- CsYRuH6 in F-43m: DFT (PBEsol) E_f -0.23 eV/atom
- CaTlO6I in P312: DFT (PBEsol) bulk elastic modulus 88 GPa
- CoPdNi4 in Cmmm, +2.25% biaxial strain parallel to (001): HISS (remark: doubtful: the cell isn't fully relaxed) theoretical E_g 0.00 eV
- SnCl4 (tin tetrachloride) in I-42m: rVV10 (remark: without LO-TO splitting) highest Γ-point phonon frequency 360 cm-1
- Cs4Si2AsP3 in Cm: DFT (PBEsol) total (electronic + ionic) dielectric constant 10.6
- Hg3ZnTe4 in I-42m: Stillinger-Weber (force field) lowest optical phonon frequency at Γ (imaginary shown as negative) 56.49 cm-1
- K2Cd2OSe2 in C2/m, -1.5% biaxial strain in the (010) plane: DFT (r2SCAN) (remark: without LO-TO splitting) highest Γ-point phonon frequency 596 cm-1
- ZrSn2S5Se in P3m1, -0.8% biaxial strain parallel to (0001): rVV10 E_strained − E_unstrained 1.332 meV per atom, mean biaxial stress (tension positive) -1.125 GPa